Calculated properties

Fe$_3$C (space group R$\bar{3}$c) (up-up-down spin configuration) was studied in DFT-r2SCAN, where its theoretical band gap equals 0.00 eV. Measurements on Fe3C (Pnma) find a band gap of 0 eV (a metal, no gap).